InN₄Sc₂Y (space group #123) by DFT-PBE → harmonic mean of the directional hole effective masses 0.364 m0, isotropic shear modulus μ (Hill approximation) 115.6 GPa, modulus of elasticity (Hill average) 284.3 GPa, elastic stiffness c11 339.5 GPa, elastic stiffness c12 64.95 GPa
Br₆CsRbSn₂ (space group #123) by vdW-DF-cx → harmonic mean of the directional hole effective masses 0.069 m0
HfO₃Sr (space group #160), on the lattice of SrTiO3 by DFT-PBEsol (remark: doubtful) → harmonic mean of the directional hole effective masses 0.718 m0
Al₄AsGa₄P₇ (space group #156), +1% uniaxial strain along [0001], other dimensions held by PBE+D3 → harmonic mean of the directional hole effective masses 0.280 m0
Cd₂Mg₂SSeTe₂ (space group #25), +1% biaxial strain in the (001) plane by DFT-PBE → harmonic mean of the directional hole effective masses 0.316 m0, energy difference ΔE with respect to the unstrained lattice 0.696 meV/atom, direction-averaged in-plane stress σip (positive for tension) 0.406 GPa
Al₂GaO₆Y (space group #155), R3 order with 75% unlike pairs by DFT-PBE (remark: doubtful) → harmonic mean of the directional hole effective masses 2.563 m0
NbO₆ScSr₂ (space group #87), +3% uniaxial strain along [100] by LAK (remark: doubtful) → harmonic mean of the directional hole effective masses 2.013 m0
BGaP₂ (space group #24) by WC → harmonic mean of the directional hole effective masses 0.327 m0